DFT results

crystal & case & functional & remark & result \\
\hline
substrate-free Hf0.5Zr0.5O2 film 4 cation layers thick, cut parallel to the (001) plane of the tetragonal P42/nmc crystal & indexed on a 3.6 × 3.6 × 5.2 Å cell, Hf and Zr in alternate planes, in-plane lattice relaxed, with areas as cut, bare & r2SCAN+rVV10 & not checked against measurements; the film left that phase as it relaxed, and what it became depends on the search; the k-mesh can miss a band edge & ionisation energy (mean of both faces) 8.47 eV; electron affinity (mean of both faces) 3.88 eV; theoretical band gap (counting any surface states) 4.59 eV \\
slab model of the monoclinic HfO2 (101) surface (P21/c, free-standing, 5 cation layers) & zero adsorbate coverage & one-shot HSE06 on r2SCAN+rVV10 orbitals and geometries & this method missed its lab check; the k-mesh can miss a band edge & ionisation energy (from the bulk band edge, face with the higher vacuum level) 8.14 eV; ionisation energy (from the bulk band edge, face with the lower vacuum level) 7.42 eV \\
polar o-phase (Pca21) ZrO2 (101) film with 8 layers of metal ions and vacuum on both sides & polarization along c, H2O adsorbed on both sides, 2 per side per 37 Å² surface cell & r2SCAN+rVV10 & the same calculation in HSE06 missed its lab check; it may have no barrier to the lower form; sensitive to the arrangement of H; only metastable; the k-mesh can miss a band edge & ionisation energy (from the bulk band edge, polarization's positive face) 4.98 eV; ionisation energy (from the bulk band edge, polarization's negative face) 6.92 eV \\
freestanding anatase-phase (I41/amd) TiO2 nanosheet with (001) faces and 6 cation layers & 2×2 slab, coverage of 3 HCl per 57 Å² on each face & one-shot HSE06 on r2SCAN+rVV10 orbitals and geometries & not checked against measurements; sensitive to the arrangement of H; the k-mesh can miss a band edge & ionisation energy (face with the higher vacuum level) 8.47 eV; ionisation energy (face with the lower vacuum level) 8.43 eV \\
polar o-phase (Pca21) HfO2 (001) film with 6 layers of metal ions and vacuum on both sides & P ∥ c, 1×2 supercell of area 52 Å², 2 OH⁻/H⁺ adsorbate pairs on the +/− polar faces, 2 Sm on Hf sites plus 1 V_O, dopants in the first cation layer at the − face & one-shot HSE06 on r2SCAN+rVV10 orbitals and geometries & not checked against measurements; sensitive to the arrangement of H; the k-mesh can miss a band edge; 4f levels left out & ionisation energy (polarization's positive face) 7.45 eV; ionisation energy (polarization's negative face) 6.11 eV; electron affinity (polarization's positive face) 2.30 eV; electron affinity (polarization's negative face) 0.96 eV; theoretical band gap (counting any surface states) 5.15 eV \\